DFT results

compound & space group & system & method & remark & surface energy [J m-2] \\
\hline
Ir2Ni5Ga & Fmmm & (110) surface, 10.4 Å film & GGA-PBEsol & - & 2.2 \\
InAu2Sb & Pmmn & (100) surface, 4.3 Å film & MACE-MPA-0 (machine-learned potential) & - & 0.4 \\
Rh₂Ta & No. 63 & (001) facet, 3.9 Å thick & HISS & doubtful: it includes the strain energy of another functional's geometry & 2.8 \\
AlAg₆ & No. 12 & (001) facet, 6.3 Å thick & MACE-MPA-0 (machine-learned potential) & - & 0.9 \\